Crystal, Space group, System, Functional, Remark, Result
BaAu₃Bi₃, P6₃/m, "Ba_Bi[0], supercell of 28 atoms", MS1, -, electronic DOS in a window of about ±0.4 eV centered on the Fermi energy 0.380 states/eV per atom
(101)-oriented ScV₂Ga₄ surface, I4/mmm, 8.0 Å slab, HSE06 hybrid DFT, -, work function φ 4.73 eV
Sn2GeSi, I-42d, "(110) surface, 4.3 Å film, hydrogen-capped", HSE06 hybrid DFT, -, slab thickness between the outermost non-H nuclei 2.146 Å; minimum pair distance r_min (H atoms omitted) 2.578 Å
RhCu4Al5, P4/m, -, r2SCAN meta-GGA, -, ΔE_f -0.43 eV per atom
RbSrCl3, Pnma, "(001) surface, 3.8 Å film", r2SCAN+SOC, -, calculated electronic band gap 4.90 eV
Sr₄Sb₂N, -, "(100) film, thickness ≈ 10 Å, indices referred to the ordered cell", HSE06 hybrid DFT, -, work function φ 3.79 eV
Ta2MoGa2, P4/mbm, -, r2SCAN meta-GGA, -, electronic DOS in a window of about ±0.2 eV centered on the Fermi energy 0.270 states/eV per atom
MgRh2, P63/mmc, -, HSE06 hybrid DFT, -, electronic DOS in a window of about ±0.4 eV centered on the Fermi energy 0.498 states/eV per atom
(101)-oriented V₅Cr₄Zn surface, P4/mmm, 8.6 Å slab, MACE-MPA-0 (machine-learned potential), -, γ_surf 2.86 J/m^2
(111)-oriented Rb₂ReCl₆ surface, Fm3̄m, 17.2 Å slab, HSE06 hybrid DFT, not the ground state, highest spin moment of any atom 2.122 μ_B
(112̄0)-oriented HfAuAl surface, P6̄m2, 6.6 Å slab, MS1, -, γ_surf 1.83 J/m^2
Ag₅CuAl₄, Pm, "Ag_Al[0] (site 4 of 4), relative to the pure elements, supercell of 40 atoms", PET-OMat-S (machine-learned potential), -, E_form 0.13 eV
AlB2-type YSi₂, -, "Sn_Y, 1/8 substitution", DFT-LDA, doubtful: it includes the strain energy of another functional's geometry, energy of substitution 3.57 eV
Mg₃La₄Co₂, P2/m, -, DFT (PBEsol), -, bulk modulus B_0 39 GPa
SrPtPoO6, P312, "(11-20) surface, 10.8 Å film", HSE06 hybrid DFT, -, calculated minimum direct band gap 1.438 eV
InFeB₂O₆, R3̄, "Al_In, 1/4 substitution", r2SCAN meta-GGA, not the ground state, calculated widest DOS gap near the Fermi level E_F 1.532 eV; calculated occupied-unoccupied gap 1.532 eV
Ta₃Mo₈, C2/m, -, r2SCAN meta-GGA, -, shortest interatomic contact 2.667 Å
Fe₂Pd₈Pt, C2/m, -, DFT (PBEsol), -, volume 14.2 Å³/atom
HfNb2MoC4, C2/m, "(010) surface, 6.3 Å film", HSE06 hybrid DFT, -, calculated electronic band gap 0.00 eV
(110)-oriented Fe₅CoNi₄ surface, P4/mmm, 5.2 Å slab, r2SCAN meta-GGA, -, work function φ 4.63 eV
RuSe₂, C2/m, "sheet, 2 layers thick", rev-vdW-DF2, -, IP 5.01 eV
FeIr2, P-3m1, "Co substituting for Fe, 1 in 9", MACE-MPA-0 (machine-learned potential), -, energy of substitution 0.08 eV
Ga₃Al₃P₄As₂, P4̄m2, "In_Ga (next to 4 As), 1/12 substitution", DFT-LDA, doubtful: it includes the strain energy of another functional's geometry, energy of substitution 0.48 eV
Hf₂TlC MAX phase, -, "In_Tl, 1/8 substitution", r2SCAN meta-GGA, -, cell length a 3.331 Å; cell parameter along the c axis 14.76 Å; mean dopant-site bond length (CN = 12) 3.233 Å; relative variation of the volume per atom -0.099 %